Task: estimate the r2SCAN+rVV10//rev-vdW-DF2 result for NiSi(111) slab with Ni/Si termination and a CH$_3$C adsorbate layer (supercell area of 1.16 nm²) (remark: not checked against measurements; the surface itself rearranges; at best metastable in rev-vdW-DF2; a forced packing, past saturation).
Answer: mean formation energy per adsorbate (11.2 per nm², against CH4(g) and H2(g)) 2.84 eV

Q: What does r2SCAN+rVV10//rev-vdW-DF2 give for SiClI$_2$_ad → SiClI_ad + I_ad on TiSi$_2$(021) (C49 phase, Si termination, axes b > c > a) (remark: the same calculation in rev-vdW-DF2 missed its lab check; the surface itself rearranges; an adsorbate has partly split; the barrier may be far too high, as the path may not begin at the reactant's lowest pose)?
A: The activation barrier from the adsorbed reactant is 0.39 eV.